First-principles data

| formula | symmetry | case | functional | remark | binding energy of the lowest direct exciton [eV] | refractive index at 589 nm with excitons |
|---|---|---|---|---|---|---|
| monoclinic LaYSi2O7 | #12 | ordered C2 structure with 67% unlike-atom pairs | HSE06+BSE | doubtful | 0.864 | 1.817 |